Computed values

r²SCAN run on Li8SnSi (I41/a) finished: ρ = 2.00 g/cc, energy above the convex hull of competing phases = 26 meV per atom, cohesive energy Ec = 2.35 eV atom⁻¹, electronic DOS g(EF) = 0.13 per eV per atom
r²SCAN run on Ba2CuNbO6 (I4/mmm) finished: ρ = 6.44 g/cc, energy above the convex hull of competing phases = 63 meV per atom, cohesive energy Ec = 5.66 eV atom⁻¹, electronic DOS g(EF) = 0.12 per eV per atom
r²SCAN run on NaYSe2 (P2/m) finished: ρ = 4.43 g/cc, energy above the convex hull of competing phases = 31 meV per atom, cohesive energy Ec = 4.53 eV atom⁻¹
r²SCAN+rVV10 run on NaLi2BiS3 (P3m1) finished: ρ = 3.94 g/cc, cohesive energy Ec = 3.39 eV atom⁻¹
r²SCAN run on HgHfF6 (R-3) finished: ρ = 6.29 g/cc, energy above the convex hull of competing phases = 44 meV per atom, cohesive energy Ec = 4.62 eV atom⁻¹
r²SCAN run on CsRbI2 (R-3m) finished: ρ = 3.58 g/cc, energy above the convex hull of competing phases = 5 meV per atom, cohesive energy Ec = 2.73 eV atom⁻¹
r²SCAN+rVV10 run on MnVO3(SO4) (P21) finished: ρ = 3.04 g/cc
r²SCAN run on NaFeCoAs2 (Pmmn) finished: ρ = 5.09 g/cc, energy above the convex hull of competing phases = 85 meV per atom, cohesive energy Ec = 3.51 eV atom⁻¹, electronic DOS g(EF) = 0.34 per eV per atom
r²SCAN run on Ba5Fe2Po2O6 (I4/mmm) finished: ρ = 6.77 g/cc, cohesive energy Ec = 4.97 eV atom⁻¹, electronic DOS g(EF) = 0.09 per eV per atom
rev-vdW-DF2 run on AcTe2S (Cmcm) finished: ρ = 7.09 g/cc, energy above the convex hull of competing phases = -36 meV per atom, electronic DOS g(EF) = 0.17 per eV per atom
r²SCAN run on Ca4Y2Mg3Al9 (R-3m) finished: ρ = 2.73 g/cc, energy above the convex hull of competing phases = 48 meV per atom, cohesive energy Ec = 3.33 eV atom⁻¹, electronic DOS g(EF) = 0.49 per eV per atom
r²SCAN run on AgAu (Pmma) finished: ρ = 14.53 g/cc, energy above the convex hull of competing phases = 7 meV per atom, cohesive energy Ec = 3.22 eV atom⁻¹, electronic DOS g(EF) = 0.25 per eV per atom
r²SCAN+rVV10 run on ZnGeP2 (P-4m2) finished: ρ = 4.22 g/cc, cohesive energy Ec = 3.46 eV atom⁻¹ [lab value: ZnGeP2 (chalcopyrite, I-42d): density = 4.17 g/cm³]
r²SCAN run on berlinite (aluminium orthophosphate) finished: ρ = 2.62 g/cc, energy above the convex hull of competing phases = -81 meV per atom, cohesive energy Ec = 5.90 eV atom⁻¹ [lab value: density = 2.618 g/cm³ (berlinite (α-quartz type), 298 K, X-ray diffraction)]
r²SCAN run on rhombohedral barium metatitanate (R3m), no spin finished: ρ = 5.94 g/cc, cohesive energy Ec = 6.46 eV atom⁻¹ [lab value: BaTiO3 (tetragonal, P4mm): density = 6.016 g/cm³ (powder, X-ray density, XRD Rietveld)]
r²SCAN run on Li4ThGeN4 (P21/m) finished: ρ = 5.37 g/cc, energy above the convex hull of competing phases = 52 meV per atom, cohesive energy Ec = 4.37 eV atom⁻¹
r²SCAN+rVV10 run on silver(I) orthoborate (Ag3BO3) (R-3c) finished: ρ = 6.86 g/cc, energy above the convex hull of competing phases = 6 meV per atom, cohesive energy Ec = 4.52 eV atom⁻¹
PBE run on Rb2WO4 (P-3m1) finished: ρ = 4.40 g/cc, energy above the convex hull of competing phases = 16 meV per atom, cohesive energy Ec = 5.40 eV atom⁻¹
r²SCAN run on potassium hexafluorotantalate(V) (KTaF6) (R-3) finished: ρ = 4.61 g/cc, cohesive energy Ec = 5.27 eV atom⁻¹
PBE run on Sr5O2F6 (Cm), no spin finished: ρ = 3.75 g/cc, cohesive energy Ec = 5.10 eV atom⁻¹
r²SCAN+U run on BaFe2(AsO4)2 (P1) finished: ρ = 5.03 g/cc
r²SCAN run on Ta3GaC2 (P63/mmc) finished: ρ = 13.44 g/cc, energy above the convex hull of competing phases = -23 meV per atom, cohesive energy Ec = 7.63 eV atom⁻¹, electronic DOS g(EF) = 0.08 per eV per atom
r²SCAN+U run on CrVBr4 (C2/c) finished: ρ = 4.30 g/cc, energy above the convex hull of competing phases = 9 meV per atom
r²SCAN+rVV10 run on PbV2O6 (C2/m) finished: ρ = 5.45 g/cc, energy above the convex hull of competing phases = 12 meV per atom, cohesive energy Ec = 5.67 eV atom⁻¹ [lab value: PbV2O6 (Pnma): density = 5.88 g/cm³]